Compound & Space group & Case & Theory & Remark & Result \\
\hline
(110) Zr₃Cu₄Al₂ surface & C2/m & 7.6 Å slab & DFT (PBEsol) & - & mean density of states in a window of roughly ±0.2 eV centred on E_F 0.943 states/eV per atom \\
(101̄0) YAgAl surface & P6̄2m & 18.6 Å slab & HSE06 hybrid DFT & - & mean density of states in a window of roughly ±0.2 eV centred on E_F 0.561 states/eV per atom \\
Ti₄PtZn & - & (101)-oriented film, ~9 Å thick & HSE06 hybrid DFT & - & mean density of states in a window of roughly ±0.2 eV centred on E_F 0.695 states/eV per atom \\
(100) TiTa₂W₂Mo₄ surface & C2/m & 19.2 Å slab & DFT (PBEsol) & - & mean density of states in a window of roughly ±0.2 eV centred on E_F 0.686 states/eV per atom \\
(101) BaRh₂B₂ surface & I4/mmm & 7.3 Å slab & r2SCAN+SOC & doubtful & mean density of states in a window of roughly ±0.2 eV centred on E_F 0.345 states/eV per atom \\
Pt4PdZn5 & P4/mmm & (110) surface, 8.0 Å film & HSE06 hybrid DFT & doubtful & mean density of states in a window of roughly ±0.2 eV centred on E_F 0.290 states/eV per atom \\
(001) Ti₅WRu₆ surface & Immm & 6.5 Å slab & DFT-LDA & doubtful & mean density of states in a window of roughly ±0.2 eV centred on E_F 0.794 states/eV per atom \\
Mo2PtC & P-3m1 & (10-10) surface, 10.0 Å film & r2SCAN meta-GGA & - & mean density of states in a window of roughly ±0.2 eV centred on E_F 0.647 states/eV per atom \\
(100) orthorhombic WB surface & - & 7.9 Å slab & HSE06 hybrid DFT & - & mean density of states in a window of roughly ±0.2 eV centred on E_F 0.318 states/eV per atom \\
(112̄0) LaPdSi surface & P6₃/mmc & 8.4 Å slab & DFT (PBEsol) & - & mean density of states in a window of roughly ±0.2 eV centred on E_F 1.001 states/eV per atom \\
(110) LaY₄Al₅ surface & P4/mmm & 10.2 Å slab & r2SCAN+SOC & - & mean density of states in a window of roughly ±0.2 eV centred on E_F 0.500 states/eV per atom \\
Fe₆Co₂N & - & (101)-oriented film, ~8 Å thick, indexed on the ordered crystal's axes & DFT (PBEsol) & - & mean density of states in a window of roughly ±0.2 eV centred on E_F 0.997 states/eV per atom; spin polarization near the Fermi level -44.31 %; largest single-site spin moment (m_max) 2.369 Bohr magnetons \\
MoCoNi₂ & - & (001)-oriented film, ~8 Å thick ({0001} of the parent hexagonal lattice), outermost Co replaced by Pt & HSE06 hybrid DFT & - & mean density of states in a window of roughly ±0.2 eV centred on E_F 0.478 states/eV per atom \\
TaAlSi & P3212 & (0001) surface, 6.7 Å film & rev-vdW-DF2 & - & mean density of states in a window of roughly ±0.2 eV centred on E_F 0.715 states/eV per atom \\
ZrSi2 & Cmcm & (100) surface, 7.3 Å film & HSE12s & - & mean density of states in a window of roughly ±0.2 eV centred on E_F 0.604 states/eV per atom \\
(101) BaNiGe surface & P4/nmm & 11.3 Å slab & DFT (PBEsol) & - & mean density of states in a window of roughly ±0.2 eV centred on E_F 0.814 states/eV per atom \\